Simulation summary

Q: What does PET-OMat-S+D3(BJ) (machine-learned potential) give for chalcopyrite MgSiAs2 [I-42d] (-3% biaxial strain in the (110) plane, other dimensions held)?
A: The strain energy per atom is 18.30 meV atom⁻¹ and the mean in-plane stress (negative in compression) is -4.478 GPa.